When LaPtPdIn in R3m is calculated with LAK (remark: doubtful: it includes the strain energy of another functional's geometry), the formation energy is -0.93 eV/atom.